DFT results

| Crystal | Space group | Theory | Result |
|---|---|---|---|
| K2MnCl6 | Fm-3m | r2SCAN+U | bulk modulus 17 GPa |
| RbDy2CuS4 | Cmcm | r2SCAN shifted to the HSE06 gap | refractive index at 589 nm (along a) 2.52; refractive index at 589 nm (along b) 2.43; refractive index at 589 nm (along c) 2.58 |
| MnAuZn3 | Cmcm | DFT (r2SCAN) | resistivity times mean free path along worst axis 23.1 ×10⁻¹⁶ Ω m² |
| Mg2Ni2In | Immm | DFT (r2SCAN) | nearest neighbours (Ni–Ni) 2.33 Å; nearest neighbours (Ni–In) 2.55 Å; nearest neighbours (Mg–Ni) 2.70 Å |
| YNiGa2Al2 | Cmcm | DFT (r2SCAN) | interband ε2 (0.5 eV) 57; interband ε2 (0.75 eV) 43; interband ε2 (1 eV) 34; interband ε2 (1.25 eV) 35; interband ε2 (1.5 eV) 32; interband ε2 (2 eV) 24 |
| CaRh2Ga3 | Cmcm | DFT (r2SCAN) | states at the Fermi level per eV per atom of its element (Ca 3d) 0.40; states at the Fermi level per eV per atom of its element (Rh 4d) 0.43; states at the Fermi level per eV per atom of its element (Ga 4s) 0.035; states at the Fermi level per eV per atom of its element (Ga 4p) 0.33 |
| Ba2Mg6Al | C2/m | DFT (r2SCAN) | electrons per atom (filled shells, Ba 5p) 6.0; band centre from the Fermi level (filled shells, Ba 5p) -14.03 eV; electrons per atom (filled shells, Al 3p) 3.6; band centre from the Fermi level (filled shells, Al 3p) -1.42 eV |
| ZrSiTe | P4/nmm | r2SCAN+rVV10 | mean Bader charge (Zr) 1.59 e; mean Bader charge (Si) -0.66 e; mean Bader charge (Te) -0.93 e |
| KHgAuS2 | P2/c | r2SCAN+rVV10 | electron mass (at 7° from [101]) 0.49 m_e; electron mass (at 2° from [10−1]) 0.69 m_e; electron mass (along b) 1.6 m_e |
| ordered LaNiGa0.5Al0.5 | Pm | DFT (r2SCAN) | resistivity times mean free path along worst axis 27.7 ×10⁻¹⁶ Ω m² |
| Ho4Ir7Ge6 | Im-3m | DFT (r2SCAN) | volume 17.0 Å³/atom |
| Mo2CrGe | P4_2/mmc | DFT (r2SCAN) | absorption of a small sphere in water (400 to 700 nm) 10 μm²/μm³; absorption of a small sphere in water (700 to 1350 nm) 3.9 μm²/μm³ |